Computed values

Formula; Space group; System; Method; Result
Pd2SnBi; Pmmn; (011) surface; r2SCAN+rVV10; electron work function 4.5 eV
SrZnOSe; P63mc; -; Boltzmann equation in r2SCAN; "max/min LTC anisotropy at 300 K (DFT-r2SCAN + BTE) 1.77; lowest directional κL at 300 K (r2SCAN, phonon BTE) 3.22 W/(m K); average frequency-normalised phonon broadening at 300 K at the r2SCAN level 1.4 %; κl,avg (300 K, phonon BTE, r2SCAN) 4.86 W/(m K)"